First-principles data

anatase cell of 8 TiO$_2$ units with 1 La and 1 P occupying Ti positions, relaxed to zero stress, lowest-energy configuration sampled, SG P1, axes as in ideal anatase, a ≤ b by r²SCAN+rVV10 (remark: not checked against measurements; the anatase cell is probably only metastable; the anatase cell is partly reconstructed) → a-axis length 3.824 angstrom, b lattice parameter 3.873 angstrom, c 10.255 angstrom, V/f.u. 37.75 Å^3, largest absolute difference between a cell angle and 90° 4.9 °
polar orthorhombic (Pca21) ZrO2 with Y on 6.25% of the cation sites and compensating vacancies on 1.56% of the O sites, (111) film at -2% biaxial strain, one quasi-random Zr30Y2O63 cell by r2SCAN (remark: not checked against measurements) → cell length a 5.244 angstrom, unit-cell parameter b 5.055 angstrom, lattice parameter c 5.106 angstrom
zinc blende AlN doped with 8.33% Cr on the cation sites, 0 GPa, Al$_{44}$Cr$_4$N$_{48}$ quasirandom supercell, single configuration by LDA (remark: not checked against measurements) → cell length a 4.349 angstrom
Mg,Mo-codoped polar orthorhombic ZrO$_2$ (Pca2₁) with 3.12% Mg and 3.12% Mo on the cation sites, 0 GPa, Zr$_{30}$MgMoO$_{64}$ quasirandom supercell, single configuration by PBEsol (remark: not checked against measurements) → cell length a 5.252 angstrom, unit-cell parameter b 5.042 angstrom, lattice parameter c 5.066 angstrom
layered hexagonal (held flat) GaN with B on 4.17% of the cation sites, clamped to the wurtzite phase's (0001) plane at +3% biaxial strain, one quasi-random Ga46B2N48 cell by LDA (remark: not checked against measurements) → cell length a 3.220 angstrom, lattice parameter c 4.825 angstrom
wurtzite AlN with Sc on 33.3% of the cation sites, (0001) film at +1% biaxial strain, one quasi-random Al32Sc16N48 cell by LDA (remark: not checked against measurements) → cell length a 3.278 angstrom, lattice parameter c 4.839 angstrom
wurtzite-structure Zn$_{0.67}$Mg$_{0.33}$O with 4.17% of its cation sites occupied by Sr, 0 GPa, Zn$_{30}$Mg$_{16}$Sr$_2$O$_{48}$ quasirandom supercell, single configuration by PBEsol (remark: not checked against measurements) → cell length a 3.277 angstrom, lattice parameter c 5.195 angstrom
Pca2_1 HfO$_2$:(Gd,Ce) with 6.25% Gd and 3.12% Ce on the cation sublattice and 1.56% charge-compensating V_O on the O sublattice, 0 GPa, Hf$_{29}$Gd$_2$CeO$_{63}$ quasirandom supercell, single configuration by r²SCAN+rVV10 (remark: not checked against measurements) → cell length a 5.257 angstrom, unit-cell parameter b 5.051 angstrom, lattice parameter c 5.090 angstrom
Si-doped wurtzite AlN with Si on 6.25% of cation sites and charge-compensating vacancies on 2.08% of cation sites, (0001) film, biaxial strain ε = +3%, one quasi-random cation arrangement in an Al$_{44}$Si$_3$N$_{48}$ cell by LDA (remark: not checked against measurements) → cell length a 3.172 angstrom, lattice parameter c 4.838 angstrom
wurtzite-structure Al$_{0.67}$Sc$_{0.33}$N with 16.7% of its cation sites occupied by Y, (0001) film, biaxial strain ε = +1%, one quasi-random cation arrangement in an Al$_{24}$Sc$_{16}$Y$_8$N$_{48}$ cell by PBEsol (remark: not checked against measurements) → cell length a 3.447 angstrom, lattice parameter c 4.865 angstrom
half-Heusler MgPtSb by RPBE → cell length a 6.406 angstrom [measured: a = 6.263 Å (filled zincblende type)]
sphalerite-type ZnO with Li and Ga occupying 8.33% and 8.33% of the cation sublattice, respectively, 0 GPa, Zn$_{40}$Li$_4$Ga$_4$O$_{48}$ quasirandom supercell, single configuration by LDA (remark: not checked against measurements) → cell length a 4.472 angstrom